a-InGaZnO (In:Ga:Zn = 2:1:1), O atom (bonded to 4 In; 3.52 Å from the defect) at an O vacancy holding one H (charge +1; as H on metal; the missing O was bonded to 1 In and 2 Ga; nearest metals Ga at 1.7 Å, Ga at 2.2 Å, In at 2.3 Å, In at 3.0 Å and Zn at 3.4 Å); HSE06 on r²SCAN geometries (remark: such values missed their lab check; a learned potential made the glass); ¹⁷O QCC (C_Q): 2.39 MHz
cubic BAs (F-43m, no. 216), scandium substitutional on boron (ScB), spin-polarized, total moment 1 μB at charge state +1 and 0 μB at charge state 0; HSE06 hybrid DFT (remark: it has rearranged away from the named sites; from an extrapolated curve; such barriers missed their lab check, and real ones can be far lower); classical hole capture barrier at charge 0 from the configuration coordinate diagram: 0.06 eV; Marcus barrier for hole capture in charge state 0: 0.04 eV
trigonal Ta2N (P-31m, no. 162), V_N–Br complex, minimum-energy N position, Br coordination: 6 Ta + 3 N; r2SCAN meta-GGA (remark: rough, from a coarse k-mesh); Ω_rel: 17.6 Å3
HCN adsorbed on (111)-oriented, Al/Sc-terminated Al3Sc after prior adsorption of 12.1 N atoms per nm², slab cell with a surface area of 1.16 nm²; RPBE//rev-vdW-DF2 (remark: the same calculation in rev-vdW-DF2 missed its lab check on clean surfaces; the surface itself rearranges; the layer has a lower arrangement that the search missed; may include a further rebuilding of the surface); E_ads (negative if bound): -2.54 eV; weakening of adsorption relative to the clean surface (positive if weaker): -1.64 eV
gaseous MoCl5(NiPr2), name: pentachloro(diisopropylamido)molybdenum; G0W0@ωB97X-D3(BJ)//ωB97X-D3(BJ) (remark: not checked against measurements; spin-contaminated); binding energy of occupied level 7, counted from the highest, with levels of like energy grouped: 11.1 eV; binding energy of occupied level 8, counted from the highest, with levels of like energy grouped: 11.1 eV; binding energy of occupied level 9, counted from the highest, with levels of like energy grouped: 11.9 eV; binding energy of occupied level 10, counted from the highest, with levels of like energy grouped: 12.1 eV; binding energy of occupied level 11, counted from the highest, with levels of like energy grouped: 12.6 eV; binding energy of occupied level 12, counted from the highest, with levels of like energy grouped: 13.0 eV
gaseous WSCl, name: chlorosulfidotungsten; G0W0@ωB97X-D3(BJ)//ωB97X-D3(BJ) (remark: not checked against measurements); binding energy of occupied level 1, counted from the highest, with levels of like energy grouped: 9.1 eV; binding energy of occupied level 2, counted from the highest, with levels of like energy grouped: 9.2 eV; binding energy of occupied level 3, counted from the highest, with levels of like energy grouped: 9.6 eV; binding energy of occupied level 4, counted from the highest, with levels of like energy grouped: 10.6 eV; binding energy of occupied level 5, counted from the highest, with levels of like energy grouped: 10.8 eV; binding energy of occupied level 6, counted from the highest, with levels of like energy grouped: 11.2 eV
W2N (I41/amd), free-standing 0.8 nm diameter [100] nanowire, 18 atoms per repeat, as W12N6, 300 K, current along the wire; PBEsol on rescaled r²SCAN geometries (remark: not checked against measurements; partly reconstructed from the ideal cut); ballistic conductance G_b: 5.35 G₀; conductance per unit cross-section in the ballistic limit: 0.826 ×10¹⁵ S/m²; conductance per unit cross section relative to bulk in the ballistic limit: 0.901; σ/σ_bulk in the constant relaxation time approximation with τ = τ_bulk: 0.565
GaN, aluminum substitutional on gallium paired with a lithium substitutional on gallium (AlGa–LiGa), spin-polarized, total moment 3 μB at charge state +1 and 2 μB at charge state 0; r2SCAN meta-GGA (remark: the same atoms are lower as another defect; the spin is unsure; one charge would lose its carrier to a band; such energies were too low in their lab check); vertical emission energy for radiative capture of an electron by the defect in charge state +1: 2.27 eV; Franck-Condon photoionization energy for hole release from charge +1: 0.09 eV
amorphous indium-gallium oxide (1:1 In:Ga), O atom (bonded to 1 In and 2 Ga; 2.71 Å from the defect) at an O vacancy with one H 4.3 Å away (charge -1; as H on metal; the missing O was bonded to 1 In and 2 Ga; the metals nearest to the vacant site are Ga at 1.6 Å, Ga at 1.7 Å, In at 1.8 Å, Ga at 2.7 Å and Ga at 4.2 Å); HSE06 on r²SCAN geometries (remark: such values missed their lab check; a learned potential made the glass; metals trap two of the electrons, and in HSE06 such forms are almost never as stable as charge +1); ¹⁷O QCC (C_Q): 6.35 MHz
pristine AlN (10-10) facet, O atom (bonded to C, and to Al of the surface; O-C 1.30 Å, O-surface Al 1.90 Å) of intact adsorbed CoCp(CO)2, coverage 1.08 × 10¹⁴ cm⁻²; PBEsol ΔSCF on r²SCAN+rVV10 geometries (remark: not checked against measurements); core-level O 1s binding-energy shift (relative to O bonded to C in gaseous CoCp(CO)2): -1.94 eV
gas-phase dissociative electron attachment e⁻ + PdF(hfac) → Pd(hfac)⁻ + F, hfac: hexafluoroacetylacetonato; ωB97M-V//ωB97X-D3(BJ) (remark: not checked against measurements); E_th (thermochemical, 0 K): 1.29 eV
Pt on Si's site near the interface of pseudomorphic Si0.75Ge0.25 on Si(001), 1.9 Å into the Si from interface 1, at a site bonded to 4 Si; TASK (remark: one site in one model; shallow levels aren't counted); equilibrium trap charge state with the Fermi level at E_v of Si0.75Ge0.25: 0.00 e; favored charge state under n-type-limit conditions, E_F = E_C of Si0.75Ge0.25: -1 e
reaction of [Zr(OH)4(H2O)2] with C4H4O4 in water to give [Zr(C4H2O4)(OH)2(H2O)2] and 2 H2O, ligand, in any protonation state: maleate; DLPNO-CCSD(T)/CBS//B3LYP-D4 plus ωB97M-V/SMD solvation with no outer waters (remark: not checked against measurements, and ωB97M-V/SMD's mean absolute error on binding constants is 9.3 log units); logarithmic equilibrium constant log K at 25 °C: 9.6
shorted capacitor of tetragonal (P4mm) PbTiO3 (001) on SrO-ended SrRuO3(001) and under SrO-ended SrVO3(001), 17 cation planes thick, ending in TiO2, cubic perovskite SrRuO3 and cubic perovskite SrVO3 strained to fit the film, abrupt single-domain model, polarized away from the top interface, at the interface that the polarization points away from; r²SCAN+rVV10 (remark: not checked against measurements); interfacial Ti–Sr contact density (Ti in the film, Sr in the electrode): 26.6 per nm²; minimum d(Ti–Sr) across the interface (film Ti, electrode Sr): 3.38 Å; mean contact distance d(Ti_film–Sr_electrode): 3.38 Å; interfacial Pb–Sr contact density (Pb in the film, Sr in the electrode): 6.6 per nm²; minimum d(Pb–Sr) across the interface (film Pb, electrode Sr): 4.07 Å; mean contact distance d(Pb_film–Sr_electrode): 4.07 Å
dissociation of adsorbed NH3 into adsorbed NH2 and H on CH2CHCH2-precovered Mo(321) (2.7 CH2CHCH2 per nm²), slab cell with a surface area of 1.11 nm²; harmonic transition-state theory on r²SCAN+rVV10//rev-vdW-DF2 (remark: the same calculation in rev-vdW-DF2 missed its lab check on clean surfaces' barriers; any barrier to entering the layer is left out); log10 of the reactive sticking probability at 300 °C, assuming no blocking by the layer: -0.2
free-standing TiO2(110) thin film (rutile, P42/mnm, 6 cation layers), p(2×1), clean surfaces, 1 substitutional Ca at Ti sites with 1 O vacancy per 38 Å² cell, dopants in the middle of the film; PBEsol on r²SCAN+rVV10 geometries (remark: not checked against measurements); solution energy (taking up rock-salt CaO and giving off rutile TiO2): 1.311 eV per Ca; unsigned change in vacuum-level step relative to the undoped film: 0.36 eV